Calculated properties

[PBEsol ΔSCF on r²SCAN+rVV10 geometries] hydroxylated wurtzite ZnO(10-10) slab with surface densities of 3.0 terminal OH, 3.0 bridging OH and 3.0 H2O per nm², Zn atom (in C2H5Zn; bonded to C, and to 2 O of the surface) of the adsorbed product of the step O-H* + ZnEt2 → O-ZnEt* + C2H6, areal coverage of 0.75 per square nanometer (remark: not checked against measurements; the product may have lower forms): core-level Zn 2p3/2 binding-energy shift (relative to Zn bonded to 2 C in gaseous ZnEt2) = -1.82 eV